{"compound": "B4P3Sb", "space_group": "Amm2", "system": "ε_[001] = +0.75%, uniaxial", "method": "HSE06", "theoretical E_gap [eV]": 1.0}
{"compound": "YSc4GaN6", "space_group": "P-3m1", "method": "HSE06", "theoretical E_gap [eV]": 1.2}
{"compound": "In2ScN3", "space_group": "P-3m1", "system": "(0001)-plane biaxial strain: -0.5%", "method": "GW (G0W0@HSE06)", "theoretical E_gap [eV]": 2.3}
{"compound": "HfTeSe", "space_group": "C2/m", "system": "at a pressure of 6 GPa", "method": "HSE06+D3(BJ)", "theoretical E_gap [eV]": 0.0}